β-Ga2O3 (C2/m), Cu on Ga's site, charge +1, spin 3/2, on the Ga site with 6 O at a mean 2.00 Å, about Cs symmetry, nucleus: O with 2 Ga at 1.93 Å and 1 Cu at 2.03 Å, 2.03 Å from the atom with the most spin
functional: HSE06
¹⁷O A_iso: -41.3 MHz
oxygen-17 anisotropic hyperfine constant b, defined by A∥ = a + 2b: -29.7 MHz
CQ(¹⁷O): -6.34 MHz
electric field gradient asymmetry parameter: 0.08
net spin within the atom's Voronoi cell: 0.661 electrons
s contribution to the site's PAW-sphere spin magnetisation: 0.019 electrons

alpha-alumina (No. 167), Ge–vacancy defect pair (GeAl–VO), charge -2, spin 1/2, about C1 symmetry, nucleus: O with 3 Al at 1.77 to 1.85 Å, 2.41 Å from the atom with the most spin
functional: PBEsol on HSE06 geometries
¹⁷O A_iso: -81.8 MHz
oxygen-17 anisotropic hyperfine constant b, defined by A∥ = a + 2b: -13.8 MHz
CQ(¹⁷O): 2.19 MHz
net spin within the atom's Voronoi cell: 0.100 electrons